DFT results

Calculations on orthorhombic PtSi4 (Ccce) (at p = 2.5 GPa) with r2SCAN meta-GGA yield a density of electronic states g(E) within roughly 0.2 eV on either side of the Fermi level of 0.086 states/eV per atom.
Calculations on monoclinic Zn3Se2S (Pm) with GGA-PBEsol yield a computed direct band gap of 1.425 eV.
Calculations on monoclinic Tl2CaI4 (C2/m) with GW (G₀W₀@r2SCAN) yield a computed band-gap energy of 4.45 eV.
With PET-OMat-S (machine-learned potential), we obtain for Mn8Ge (I4/mmm) a volume per atom of 11.2 Å^3/atom.
With r2SCAN meta-GGA, we obtain for monoclinic Pt2Mg2Si3 (C2/m) (with the lattice vectors of Mg2Ni2Si3) a computed band-gap energy of 0.00 eV.
With PET-MAD-S 1.6 (machine-learned potential), we obtain for monoclinic Mg2Fr4TeSe3 (Cm) a volume per atom of 40.6 Å^3/atom.
Calculations on C6H2F4O2 (P21/c) (+1% biaxial strain in the (010) plane) with r2SCAN+D3(BJ) yield a unit-cell parameter a of 6.609 Å, a b-axis lattice constant of 4.652 Å, a unit-cell edge length c of 10.07 Å, a volumetric mass density of 2.066 g/cm^3, an average nearest-neighbor distance of 1.240 Å and a shortest center-to-vertex distance in the F coordination polyhedron of 1.338 Å.
With WC, we obtain for PdIn (C2/m) a computed band-gap energy of 0.00 eV. Experimentally, PdIn (B2, Pm-3m) has a band gap of 0 eV (a metal, no gap).
With PET-OMat-S (machine-learned potential), we obtain for monoclinic Hg4Mg2Se4TeS (Cm) a B0 of 41 GPa.
With HSE06+D3, we obtain for monoclinic C14H14Cl2N2O4Pt (C2/c) a CBM effective mass of 3.59 m0.
Calculations on trigonal ZnHg2SeTe2 (P3m1) (at p = 2 GPa) with r2SCAN meta-GGA (remark: doubtful) yield a 589 nm extinction coefficient of 0.933.
Calculations on tetragonal Cu2Lu2S5 (P42/m) with r2SCAN meta-GGA yield an E_f of -1.23 eV/atom.
Calculations on orthorhombic CdPb3SSe3 (Imm2) (+2% strain along [100], no Poisson relaxation) with rVV10 (remark: doubtful) yield a hole effective mass mh* harmonically averaged over directions of 0.257 m0.
Calculations on orthorhombic Pd2Co (Immm) ((001)-plane biaxial strain: +2.25%) with r2SCAN meta-GGA yield a volume per atom of 14.3 Å^3/atom.
With MS2, we obtain for CdNbF6 (Fm-3m) (on the lattice of PbNbF6) a computed band-gap energy of 0.00 eV.
Calculations on Ti2TaCu6 (P6/mmm) (at 4.5 GPa) with r2SCAN meta-GGA yield a unit-cell parameter a of 7.262 Å, a unit-cell edge length c of 2.537 Å, a volumetric mass density of 9.430 g/cm^3 and an average nearest-neighbor distance of 2.443 Å.
Calculations on PbVO2H (P4/mmm) with PBEsol+U yield a magnetic moment of 0.00 μB/atom.
With PBEsol+D3, we obtain for monoclinic ZnCdMg2O4 (Pm) a CBM effective mass of 0.24 m0.
With r2SCAN meta-GGA, we obtain for orthorhombic RhNi3Y2B4C2 (C222) a volumetric mass density of 6.526 g/cm^3, an average nearest-neighbor distance of 1.869 Å, a unit-cell parameter a of 5.048 Å, a b-axis lattice constant of 10.47 Å, a unit-cell edge length c of 5.047 Å and a ⟨d⟩ from the Ni site to its 4 NNs of 2.099 Å.
Calculations on cubic Ni8N (Fm-3m) (FM spin arrangement) with HSE06 hybrid DFT yield a maximum site-projected spin moment of 0.731 μB.
With DFT-LDA, we obtain for rhombohedral SnRu4Nb3 (R-3m) (remark: doubtful: the average over energy may be far from the value at the Fermi level itself, and can even change the other way) a density of electronic states g(E) within roughly 0.2 eV on either side of the Fermi level of 1.215 states/eV per atom.
Calculations on tetragonal BaLi2GeO4 (I-42m) with rigid-ion Morse (force field) yield a B0 of 76 GPa.
Calculations on rhombohedral HfAl2MgO6 (R3) with r2SCAN meta-GGA yield a volumetric mass density of 6.064 g/cm^3, an average nearest-neighbor distance of 1.902 Å, a unit-cell parameter a of 5.023 Å, a unit-cell edge length c of 13.26 Å and a ⟨d⟩ from the Hf site to its 6 NNs of 2.086 Å.
With r2SCAN meta-GGA, we obtain for monoclinic Al5IrTa2 (C2/m) (+3.6% strain along [010], no Poisson relaxation) an average nearest-neighbor distance of 2.760 Å, a shortest center-to-vertex distance in the Al coordination polyhedron of 2.760 Å and a longest Al–X distance (X = first-shell neighbor) of 2.907 Å.
With TASK, we obtain for tetragonal Zn4SSe2Te (P-4m2) a hole effective mass mh* harmonically averaged over directions of 0.366 m0.
Calculations on orthorhombic C2HCl5 (Pnma) (ε_[001] = +2.4%, uniaxial) with r2SCAN+D3(BJ) yield a volume per atom of 21.4 Å^3/atom.
Calculations on rhombohedral V2Ti5 (R-3m) with r2SCAN meta-GGA yield a computed band-gap energy of 0.00 eV.
With SCAN0, we obtain for high-pressure clinoenstatite (magnesium metasilicate) (applied [001]–[010] shear of +5.4%) a computed band-gap energy of 7.79 eV. In the lab, unstrained MgSiO3 (enstatite, Pbca) shows a band gap of 8.8 eV (300 K, normal-incidence specular reflectance).
Calculations on cubic ordered SnAs0.75P0.25 (Pm-3m) with rev-vdW-DF2 yield a volume per atom of 23.6 Å^3/atom.
With HSE06+D3(BJ), we obtain for triclinic C48H26N20 (P-1) (at p = 4.5 GPa) (remark: doubtful: the gap is so narrow that the bands may be crossed or inverted) a computed band-gap energy of 0.13 eV.
Calculations on C2H9N5S7 (P-1) with DFT-LDA yield a CBM effective mass of 2.68 m0.
Calculations on orthorhombic Cu3Au (Pmm2) with RPA@r2SCAN yield an E_f of -0.02 eV/atom. As measured, Cu3Au (phase not stated) has a formation enthalpy of -6.84 kcal/mol (298.15 K).